* Al4In2P5Sb (space group P3m1), under biaxial strain of +1.5% in the (10-10) plane, other dimensions fixed: PET-MAD-S 1.6 (machine-learned potential) ΔE vs. the undeformed cell 5.449 meV/atom, avg. in-plane stress (+ = tension) 2.382 GPa
* CGaMo2 MAX phase (space group P63/mmc), +6.75% [1-100]/[11-20] shear strain: PET-OMAD-S (machine-learned potential) ΔE vs. the undeformed cell 13.59 meV/atom, τ 5.115 GPa